Computed values

1. bare Mo(110), surface Mo atom (bonded to 10 Mo, and to Cl of the adsorbate; 0.1 Å above the adsorbate-free surface's top heavy atom; one of 3 alike) beside reacted ClF3 (split into Cl (on Mo) and 3 × F (on Mo)), coverage 0.89 per nm²: RPBE ΔSCF on r2SCAN+rVV10 geometries (remark: its lab check passed, but had no case like this; other products may be lower) Fermi-referenced Mo 3d5/2 XPS binding energy calibrated to a single measured peak 227.74 eV, Mo 3d5/2 core-level shift with respect to the substrate line -0.16 eV